tetragonal Eu$_2$TeF$_2$ (I4/mmm, tetragonal); r²SCAN; ab-plane effective electron mass 0.45 m_0; effective mass of electrons along the crystallographic c axis 0.77 m_0
Y2Rh3IrGa4 (P-4m2); r²SCAN; absorption cross section per unit volume of a small sphere in water from 400 to 700 nm 18 μm²/μm³; absorption cross section per unit volume of a small sphere in water from 700 to 1350 nm 5.1 μm²/μm³